DFT results

C2H4 adsorbed on bare Si0.5Ge0.5(100), with buckled dimers (p(2×2)) (coverage 0.82 per nm², intact) was studied in r2SCAN+rVV10 (remark: one random arrangement of the alloy), where its shortest bond length between an C atom of the adsorbate and an Ge atom of the surface equals 2.02 Å, its shortest bond length between an C atom of the adsorbate and an Si atom of the surface equals 1.94 Å, its maximum change in C–C bond length upon adsorption equals 0.223 Å and its largest C-H bond length change upon adsorption equals 0.009 Å.